{"compound": "Sr8PdZn2", "space_group": "C2/m", "method": "r²SCAN+rVV10", "plasma frequency [eV]": 1.35, "rms Fermi velocity [×10⁵ m/s]": 1.99, "resistivity times mean free path [×10⁻¹⁶ Ω m²]": 58.2, "lowest plasma frequency [eV]": 1.25, "highest plasma frequency [eV]": 1.47, "resistivity times mean free path along best axis [×10⁻¹⁶ Ω m²]": 51.1}